First-principles data

HSE06 hybrid DFT predicts that the fluorine–vacancy pair moving on the oxygen sublattice in wurtzite zinc(II) oxide in P63mc, hexagonal (path: the lowest for long-range travel within one plane, charge +1) (remark: not checked against measurements) has a diffusion energy barrier of 2.43 eV.

r2SCAN meta-GGA predicts that chromium interstitial migration in wurtzite aluminium nitride (path: the lowest for long-range travel within one plane, charge +3) (remark: not checked against measurements) has a diffusion energy barrier of 2.45 eV.

DFT (PBEsol) predicts that zinc interstitial migration in elemental silicon-I (path: the lowest for long-range travel, charge +2) has a diffusion energy barrier of 0.39 eV.

r2SCAN meta-GGA predicts that hydrogen interstitial migration in cubic diamond (carbon) (path: the lowest for long-range travel, charge +1) has a diffusion energy barrier of 0.20 eV.